DFT results

At the r²SCAN+rVV10 level, TaLiN₂ [R-3m] shows a magnetic moment of 0.00 μB/atom. According to r²SCAN+D4, PHF₂ [Pnma] has a magnetic moment of 0.00 μB/atom. At the r²SCAN+U level, YMn2O5 [Pbam] shows a magnetic moment of 0.00 μB/atom. According to DFT-PBE, FeMn₃B₄ [Pm] has a magnetic moment of 0.89 μB/atom. According to r²SCAN+U+rVV10, MoMnI₆ [R3] has a magnetic moment of 0.88 μB/atom. At the DFT-r2SCAN level, Os₃CoTi₈ [P4/mmm] (remark: the magnetic order is undecided) shows a magnetic moment of 0.00 μB/atom. At the r²SCAN+rVV10 level, CsBiTe2 [P63/mmc] shows a magnetic moment of 0.00 μB/atom. According to DFT-HSE06, Be₂BO₃HF₂ [C2] has a magnetic moment of 0.00 μB/atom. At the r²SCAN+U level, CsFe₂As₂O₇ [P1] shows a magnetic moment of 0.00 μB/atom. At the r²SCAN+U level, Mn3O2F4 [P41212] shows a magnetic moment of 1.44 μB/atom. At the r²SCAN+rVV10 level, Ta₃BN [Cmcm] shows a magnetic moment of 0.00 μB/atom. At the DFT-r2SCAN level, NiLiF₃ [R3c] shows a magnetic moment of 0.00 μB/atom. At the rev-vdW-DF2 level, Pt₃Sr₂Li [R-3m] shows a magnetic moment of 0.00 μB/atom. According to r²SCAN+rVV10, AgScGe [F-43m] has a magnetic moment of 0.00 μB/atom. At the r²SCAN+rVV10 level, AgBr [F-43m] shows a magnetic moment of 0.00 μB/atom. According to DFT-r2SCAN, KNiSnO4 [P2] has a magnetic moment of 0.00 μB/atom. At the DFT-r2SCAN level, Cr₅CsTe₂S₆ [C2/m] shows a magnetic moment of 1.07 μB/atom. According to DFT-r2SCAN, ZrTeI [P-1] has a magnetic moment of 0.00 μB/atom. According to DFT-r2SCAN, Pt₃YB [P4mm] has a magnetic moment of 0.00 μB/atom. At the r²SCAN+U level, Fe₂CsF₇ [Pmc2₁] shows a magnetic moment of 0.00 μB/atom. According to r²SCAN+rVV10, BaSe₁₁O₂₃ [Pm] has a magnetic moment of 0.00 μB/atom. At the r²SCAN+rVV10 level, OsSbP [P2₁/c] shows a magnetic moment of 0.00 μB/atom. At the DFT-r2SCAN level, Na3MgNi4O8 [C2/m] (remark: the magnetic order is undecided) shows a magnetic moment of 0.31 μB/atom. At the HSEsol level, Cs2Pd3Se4 [Fmmm] shows a magnetic moment of 0.00 μB/atom. According to DFT-r2SCAN, Rh₄CaRbSiP₃ [I4/mmm] has a magnetic moment of 0.00 μB/atom. According to DFT-r2SCAN, n = 3 Ruddlesden-Popper Pb₃Ba₄O₁₀ has a magnetic moment of 0.00 μB/atom. According to r²SCAN+U, CaSO₄ [I4₁/a] has a magnetic moment of 0.00 μB/atom. According to DFT-r2SCAN, Sr2Fe3O6Te [I4/mmm] has a magnetic moment of 0.00 μB/atom. At the DFT-r2SCAN level, TaW2C2 [Cmcm] shows a magnetic moment of 0.00 μB/atom. According to DFT-PBE, EuPS₃ [P2₁/c] has a magnetic moment of 1.40 μB/atom. At the r²SCAN+rVV10 level, Sr2NH [R-3m] shows a magnetic moment of 0.00 μB/atom. According to DFT-PBE, Ti2NiCu [P21/m] has a magnetic moment of 0.00 μB/atom.